We ran mBEEF on Ti5VAu2 (space group P-4m2) and found that its calculated band gap is 0.00 eV.